First-principles data

Q: What does r2SCAN+rVV10 give for one In atom on a free-standing 1H-WSe2 sheet with an O impurity on one Se site of the upper surface (adatom arriving from the upper side, at its relaxed position)?
A: The net Bader charge of In is 0.78 e and the shortest In-O distance is 2.26 angstrom.

Q: What does scalar-relativistic MP2 give for an isolated neutral Ne–Ne atom pair (lowest electronic state found, head-on collision, vs. center-of-mass energy) (remark: the same calculation in r2SCAN missed its lab check on noble gases' repulsion below 80 eV)?
A: The classical turning point at 1000 eV is 0.3081 angstrom and the classical turning point at 3000 eV is 0.1763 angstrom.

Task: estimate the rev-vdW-DF2//r2SCAN+rVV10 result for the removal of one surface atom as H2O(g) on otherwise bare amorphous HfO2 slab carrying 7.5 adsorbed HF per nm² (surface unit cell of 1.20 nm²) (remark: not checked against measurements; a rebuilt layer, which a real surface needn't reach; an upper bound; one patch of a glass that a learned potential made).
Answer: ΔE_removal at the most favorable site found, with any ligands drawn from the surface 1.16 eV

Task: estimate the a mean-field microkinetic model on r2SCAN+rVV10//rev-vdW-DF2 (worse than guessing on published processes) result for thermal ALD of TiAl on Al-terminated γ-TiAl(110) from Ti(N(CH3)2)4, then AlH3(N(CH3)3) (doses: 10 Pa for 2 s then 100 Pa for 10 s, with 5 s purges) (remark: this model missed its lab check; the model has no sink for the precursor's carbon, so any that stays limits growth; some by-products' volatility is assumed; saturation is unsure, as dense layers rebuild the surface; the slab's lower magnetic state isn't used; no growth of TiAl, with solid AlN favoured; that may be false, as this functional puts deposition too far uphill; the co-reactant alone keeps depositing its own metal).
Answer: net per-cycle Al growth at 200 °C 0.83 atoms/nm² and net per-cycle Ti growth at 200 °C 0.014 atoms/nm²

Q: What does r2SCAN+rVV10//rev-vdW-DF2 give for the reaction Ir(C2H4)2(acac)(g) + 1/6 Zn(C2H5)2(g) → Ir(s) + 1/6 Zn(g) + 2 C2H4(g) + 11/6 C2H2(g) + 2 CO(g) + 5/2 H2(g) (acac: acetylacetonate) (remark: this method missed its lab check, putting depositions too far uphill)?
A: The ΔE_elec of reaction is 8.32 eV, the Gibbs free energy change at 200 °C for gaseous reactants and products each at 1 bar is 2.24 eV, the Gibbs free energy change at 300 °C for gaseous reactants and products each at 1 bar is 1.17 eV and the Gibbs free energy change at 400 °C for gaseous reactants and products each at 1 bar is 0.10 eV.

Q: What does LAK give for interstitial H in the stack Ru(0001)/amorphous SiO2/Ru(0001), with 1.1 additional O/nm² (6.2 Å from the outermost electrode plane at interface 1, in a-SiO2, 10.5×10¹³ cm⁻²) (remark: one site in one model; the defect moves or rebonds away from this site; only one void was searched; not checked against measurements)?
A: The ΔEf at the gate-electrode Fermi level, H2 molecules as reference is 0.77 eV.

Task: estimate the r2SCAN ΔSCF result for a missing Ga atom complexed with a missing As atom (VGa–VAs) in CuAu-I ordered In0.5Ga0.5As (#115) (In and Ga in alternate (001) planes (the real alloy is mostly random), charge 0, atom: Ga with 3 As at 2.41 Å, 3.1 Å from the defect) (remark: such values missed their lab check, which had only other elements; one k-point can split like atoms by about 0.3 eV).
Answer: Ga 2p BE shift vs. pristine crystal 0.43 eV, initial-state term of ΔEB(Ga 2p) (defective minus perfect crystal) 0.57 eV and core-hole screening component of the gallium 2p XPS chemical shift vs. the defect-free crystal -0.14 eV

Q: What does ωB97M-V/SMD//B3LYP-D4 give for the aqueous cleavage of the Al-O bond of Al(OH)2(H2O)-OSi(OH)3 (a cluster model of a silicate of Al) by HF2⁻ with NH4⁺ (microsolvated by 3 additional H2O, c(preassociated etchant) = 1 mol/L, entering ligand first adds to the metal center) (remark: this method missed its lab check; includes the metal's uptake of water; the metal may hold too few waters; forms with a further bridge, which can be much lower, were left out)?
A: The electronic energy of the third intermediate relative to the separated reactants (with the bond whole and a new group other than water on the metal) is -133.1 kJ/mol, the relative electronic energy of TS4 (Al–O bond breaking, separated reactants set to zero) is -128.6 kJ mol⁻¹ and the relative electronic energy of the product complex (separated reactants set to zero) is -135.3 kJ mol⁻¹.